Simulation summary

crystal & case & method & remark & result \\
\hline
neutral Y atom interacting with a neutral W atom in vacuum & lowest electronic state found, head-on collision, by centre-of-mass energy & scalar-relativistic ωB97M-V & not checked against measurements; lacks spin-orbit coupling, which matters here & minimum internuclear distance at a collision energy of 1 eV 1.877 Å; minimum internuclear distance at a collision energy of 3 eV 1.784 Å; minimum internuclear distance at a collision energy of 10 eV 1.621 Å; minimum internuclear distance at a collision energy of 30 eV 1.420 Å; minimum internuclear distance at a collision energy of 100 eV 1.171 Å \\
an isolated pair of neutral Zr and Cd atoms & lowest electronic state found, head-on collision, by centre-of-mass energy & scalar-relativistic CCSD(T) & not checked against measurements & minimum internuclear distance at a collision energy of 1 eV 2.392 Å; minimum internuclear distance at a collision energy of 3 eV 2.129 Å; minimum internuclear distance at a collision energy of 10 eV 1.803 Å; minimum internuclear distance at a collision energy of 30 eV 1.497 Å; minimum internuclear distance at a collision energy of 100 eV 1.181 Å; minimum internuclear distance at a collision energy of 300 eV 0.929 Å \\